DFT results

| Formula | System | Functional | Remark | Quadrupole coupling C_Q of ¹¹⁵In [MHz] |
|---|---|---|---|---|
| a-InGaZnO$_{4}$ model prepared by cooling at 270 K/ps | In atom (bonded to 5 O; 3.65 Å from the defect) at interstitial H (charge -1; as a hydroxyl; nearest metals Ga at 2.5 Å, Zn at 2.6 Å, Ga at 2.6 Å, In at 2.8 Å and Ga at 3.0 Å) | LAK on r2SCAN geometries | such values missed their lab check, which had only other elements; a learned potential made the glass; metals trap two of the electrons, and in HSE06 such forms are almost never as stable as charge +1; includes a lasting rearrangement of the glass | 171 |